Calculated properties

Formula & Space group & System & Functional & Remark & Result \\
\hline
Mg2VI6 & C2/m & sheet, 2 layers & r2SCAN+D3(BJ) & - & hole conductivity effective mass (directional harmonic mean) 3.340 m_e; maximum atom-resolved spin moment 2.796 Bohr magnetons \\
monoclinic Al$_3$GaAs$_2$Sb$_2$ & Cm, monoclinic & - & PBEsol & - & hole conductivity effective mass (directional harmonic mean) 0.154 m_e; VRH shear modulus G 33.98 GPa; aggregate Young's modulus Y (VRH) 85.93 GPa; Poisson's ratio (Hill) 0.265; empirically estimated Vickers hardness 5.131 GPa; longitudinal acoustic velocity (polycrystalline average) 4.923 km/s \\
CuAgZnSiS4 & Pc & - & PBEsol & - & hole conductivity effective mass (directional harmonic mean) 0.641 m_e; ΔH$_{mix}$ relative to Cu$_2$ZnSiS$_4$ (Pmn21) and Ag$_2$ZnSiS$_4$ (Pmn21) 6.286 meV per atom \\
monoclinic HfCu$_2$Se$_3$ & P2$_1$/m, monoclinic & - & r2SCAN+D3(BJ)-ATM & doubtful & hole conductivity effective mass (directional harmonic mean) 0.785 m_e \\
HfGeO4 & P21212 & - & MS0 & - & hole conductivity effective mass (directional harmonic mean) 1.588 m_e \\
monoclinic ZrKSe$_2$F & P2$_1$/m, monoclinic & - & LDA & doubtful & hole conductivity effective mass (directional harmonic mean) 0.371 m_e \\
Mo2OsTe4 & P-1 & - & HSE06 & - & hole conductivity effective mass (directional harmonic mean) 0.464 m_e \\
rhombohedral NbPo$_2$H & R3m, rhombohedral & - & rVV10 & - & hole conductivity effective mass (directional harmonic mean) 0.350 m_e; VRH shear modulus G 23.12 GPa; aggregate Young's modulus Y (VRH) 59.01 GPa; second-order elastic constant C$_{11}$ 123.5 GPa; second-order elastic constant C$_{12}$ 41.81 GPa \\
orthorhombic PtCs$_2$Cl$_2$Br$_2$ & Pmm2, orthorhombic & - & r2SCAN & doubtful & hole conductivity effective mass (directional harmonic mean) 4.882 m_e \\
AlCl₃ (aluminium chloride) & R-3, #148 & two-dimensional (2D) nanosheet, 2-layer-thick film & r2SCAN+D3(BJ) & doubtful & hole conductivity effective mass (directional harmonic mean) 1.986 m_e \\
trigonal Cs$_3$F$_2$Cl & P$\bar{3}$m1, trigonal & - & r2SCAN+rVV10 & doubtful & hole conductivity effective mass (directional harmonic mean) 3.993 m_e \\
monoclinic CdNaRbO$_2$ & C2/c, monoclinic & - & AM05 & - & hole conductivity effective mass (directional harmonic mean) 1.216 m_e \\
ZnSnPSb & Cc & - & r2SCAN+SOC & - & hole conductivity effective mass (directional harmonic mean) 0.093 m_e \\
rhombohedral SiBiTe$_3$ & R$\bar{3}$, rhombohedral & 2D form, 2L & LDA & - & hole conductivity effective mass (directional harmonic mean) 0.608 m_e \\
ZnCd4S5 & I-4 & - & LDA & - & hole conductivity effective mass (directional harmonic mean) 0.276 m_e \\
monoclinic ordered In$_{0.4}$Al$_{0.6}$P & C2, monoclinic & - & PBEsol & - & hole conductivity effective mass (directional harmonic mean) 0.285 m_e; VRH shear modulus G 39.94 GPa; aggregate Young's modulus Y (VRH) 102.5 GPa; Poisson's ratio (Hill) 0.283; empirically estimated Vickers hardness 6.031 GPa \\
La4Se3SO4 & Cm & - & r2SCAN & doubtful & hole conductivity effective mass (directional harmonic mean) 0.641 m_e \\
rhombohedral ZrSnBr$_6$ & R$\bar{3}$, rhombohedral & - & HISS & doubtful & hole conductivity effective mass (directional harmonic mean) 1.309 m_e \\
monoclinic In$_2$TlRbI$_2$Cl$_2$ & P2/m, monoclinic & - & PBEsol & doubtful & hole conductivity effective mass (directional harmonic mean) 0.345 m_e \\
Ba2Sr3CaO6 & C2 & - & r2SCAN & doubtful & hole conductivity effective mass (directional harmonic mean) 1.766 m_e \\
K2MnCl6 & Fm-3m & - & PBEsol & doubtful & hole conductivity effective mass (directional harmonic mean) 1.341 m_e \\
ZrTiNi2Ge2 & R3m & - & PBEsol & - & hole conductivity effective mass (directional harmonic mean) 0.731 m_e; VRH shear modulus G 87.33 GPa; aggregate Young's modulus Y (VRH) 220.7 GPa; second-order elastic constant C$_{11}$ 275.5 GPa; second-order elastic constant C$_{12}$ 95.69 GPa \\
Cs2Rb4Au6Sb3As & Pm & - & PBEsol & doubtful & hole conductivity effective mass (directional harmonic mean) 0.491 m_e \\
tetragonal SnAl$_2$Te & I$\bar{4}$2d, tetragonal & - & PBEsol & - & hole conductivity effective mass (directional harmonic mean) 0.178 m_e; VRH shear modulus G 23.14 GPa; aggregate Young's modulus Y (VRH) 59.33 GPa; second-order elastic constant C$_{11}$ 65.77 GPa; second-order elastic constant C$_{12}$ 36.38 GPa; second-order elastic constant C$_{13}$ 34.19 GPa \\